Calculated properties

## gas-phase reaction SiMe(NMe2)3 + NH3 → SiMe(NH2)(NMe2)2 + HNMe2
ωB97M(2)//PBE0-D3(BJ) results
remark: not checked against measurements
enthalpy change of the reaction at 298 K: 5.5 kJ mol⁻¹

## gas-phase reaction Al(CH3)3 → Al(CH2)(CH3) + CH4
CCSD(T)//PBE0-D3(BJ) results
remark: not checked against measurements
molar reaction enthalpy at 298 K: 253.8 kJ mol⁻¹

## metathesis reaction CrO₂Cl₂ + AlH₃ → CrH(O)₂Cl + AlH₂Cl in the gas phase
PBE0-D3(BJ)//ωB97X-D3(BJ) results
remark: not checked against measurements; a species has a lower, rearranged form
ΔH of reaction at 298 K: -71.7 kJ mol⁻¹

## gas-phase reaction ZnH2 → Zn + H2
ωB97M(2)//PBE0-D3(BJ) results
remark: not checked against measurements
enthalpy change of the reaction at 298 K: -7.1 kJ mol⁻¹